{"compound": "polar orthorhombic (Pca21) ZrO2 with Ga on 12.5% of the cation sites and F on 6.25% of the anion sites", "system": "stress-free, one quasi-random Zr28Ga4O60F4 cell", "method": "r2SCAN+rVV10", "average Z*_Born(Ga) [e]": 3.51, "average Z*_Born(Zr) [e]": 5.30, "average Z*_Born(O) [e]": -2.60, "average Z*_Born(F) [e]": -1.56}
{"compound": "wurtzite GaN alloyed with Gd at 8.33% of the cation sites", "system": "(0001) epitaxial film, 0% biaxial strain, alloy modeled by one Ga₄₄Gd₄N₄₈ SQS", "method": "r2SCAN+rVV10", "average Born dynamical charge of Ga transverse to the c axis [e]": 2.66, "mean Born effective charge of gallium parallel to the c axis [e]": 2.78, "average Born dynamical charge of Gd transverse to the c axis [e]": 3.18, "mean Born effective charge of gadolinium parallel to the c axis [e]": 3.47, "average Born dynamical charge of N transverse to the c axis [e]": -2.71, "mean Born effective charge of nitrogen parallel to the c axis [e]": -2.84}
{"compound": "Zn and Mo co-doped wurtzite GaN (6.25% and 2.08% of cation sites, respectively)", "system": "zero stress, one Ga₄₄Zn₃MoN₄₈ special quasirandom structure (SQS)", "method": "r2SCAN+rVV10", "average Born dynamical charge of Ga transverse to the c axis [e]": 2.67, "mean Born effective charge of gallium parallel to the c axis [e]": 2.80, "average Born dynamical charge of Zn transverse to the c axis [e]": 1.91, "mean Born effective charge of zinc parallel to the c axis [e]": 2.03, "average Born dynamical charge of Mo transverse to the c axis [e]": 3.43, "mean Born effective charge of molybdenum parallel to the c axis [e]": 4.59}
{"compound": "Zn and Si co-doped wurtzite GaN (25% and 25% of cation sites, respectively)", "system": "zero stress, one Ga₂₄Zn₁₂Si₁₂N₄₈ special quasirandom structure (SQS)", "method": "r2SCAN+rVV10", "average Born dynamical charge of Ga transverse to the c axis [e]": 2.69, "mean Born effective charge of gallium parallel to the c axis [e]": 2.80, "average Born dynamical charge of Zn transverse to the c axis [e]": 1.89, "mean Born effective charge of zinc parallel to the c axis [e]": 2.02, "average Born dynamical charge of Si transverse to the c axis [e]": 3.17, "mean Born effective charge of silicon parallel to the c axis [e]": 3.26}
{"compound": "wurtzite GaN alloyed with Sc at 41.7% of the cation sites", "system": "(0001) epitaxial film, -1% biaxial strain, alloy modeled by one Ga₂₈Sc₂₀N₄₈ SQS", "method": "r2SCAN+rVV10", "average Born dynamical charge of Ga transverse to the c axis [e]": 2.73, "mean Born effective charge of gallium parallel to the c axis [e]": 2.82, "average Born dynamical charge of Sc transverse to the c axis [e]": 3.05, "mean Born effective charge of scandium parallel to the c axis [e]": 3.24, "average Born dynamical charge of N transverse to the c axis [e]": -2.86, "mean Born effective charge of nitrogen parallel to the c axis [e]": -3.00}
{"compound": "wurtzite Ga0.75Sc0.25N with In on 12.5% of the cation sites", "system": "stress-free, one quasi-random Ga30Sc12In6N48 cell", "method": "r2SCAN+rVV10", "average Born dynamical charge of Ga transverse to the c axis [e]": 2.71, "mean Born effective charge of gallium parallel to the c axis [e]": 2.81, "average Born dynamical charge of In transverse to the c axis [e]": 2.77, "mean Born effective charge of indium parallel to the c axis [e]": 2.93, "average Born dynamical charge of Sc transverse to the c axis [e]": 3.01, "mean Born effective charge of scandium parallel to the c axis [e]": 3.29}
{"compound": "wurtzite GaN alloyed with In at 33.3% of the cation sites", "system": "(0001) epitaxial film, -2% biaxial strain, alloy modeled by one Ga₃₂In₁₆N₄₈ SQS", "method": "r2SCAN+rVV10", "average Born dynamical charge of Ga transverse to the c axis [e]": 2.66, "mean Born effective charge of gallium parallel to the c axis [e]": 2.83, "average Born dynamical charge of In transverse to the c axis [e]": 2.77, "mean Born effective charge of indium parallel to the c axis [e]": 2.93, "average Born dynamical charge of N transverse to the c axis [e]": -2.69, "mean Born effective charge of nitrogen parallel to the c axis [e]": -2.87}
{"compound": "polar orthorhombic (Pca21) ZrO2 with Ga on 6.25% of the cation sites and compensating vacancies on 1.56% of the O sites", "system": "(001) film at 0% biaxial strain, one quasi-random Zr30Ga2O63 cell", "method": "r2SCAN+rVV10", "average Z*_Born(Ga) [e]": 3.50, "average Z*_Born(Zr) [e]": 5.34, "average Z*_Born(O) [e]": -2.65}